According to r2SCAN+rVV10, one NH₃ molecule on suspended monolayer h-BN containing an 16-atom pore of four rings fused as in pyrene, edged by 10 atoms each terminated with one H (the relaxed defect's two sides differ, and one is called the upper, in its physisorption well on the upper side on the way in) has a largest displacement of an atom of the sheet of 0.50 Å and a net spin moment of 0.00 μB.